Calculated properties

## AlCNbTi in P-3m1, No. 164, (0001) biaxial strain, ε = -1.5%
GGA-PBE results
cell parameter a: 3.046 Å
lattice parameter c: 13.99 Å
density ρ: 5.314 g/cc
mean nearest-neighbour distance: 2.321 Å
shortest center-to-vertex distance in the Nb coordination polyhedron: 2.165 Å
first-shell Nb bond distance (max.): 2.165 Å

## HfN in Fm-3m, on the lattice of TiN
SCAN results
calculated E_g: 0.0 eV

## SnSi3O8 in Cmmm, +2.25% shear strain between [010] and [001]
rigid-ion Morse (force field) results
energy relative to the unstrained structure: 0.086 meV atom⁻¹
shearing stress (τ): 1.018 GPa

## Cl2Se3 in P21/c, No. 14, uniaxial [100] strain of +1.2%
LDA results
energy relative to the unstrained structure: 0.207 meV atom⁻¹
uniaxial normal stress (compression negative): 0.320 GPa

## Cd5MgS3Se3 in P3m1, No. 156, (0001) biaxial strain, ε = -0.5%
GGA-PBE results
volume: 27 A^3/atom

## KMnO8W2 in P-1, No. 2
PBE+U results
cell parameter a: 5.427 Å
length of lattice vector b: 5.531 Å
lattice parameter c: 7.890 Å

## Mo2N3W in P-3m1, No. 164
GGA-PBE results
average DOS within approximately ±0.4 eV of the Fermi level: 0.459 states/eV per atom

## CPbSiSn in P3m1, No. 156
r²SCAN results
average DOS within approximately ±0.4 eV of the Fermi level: 0.333 states/eV per atom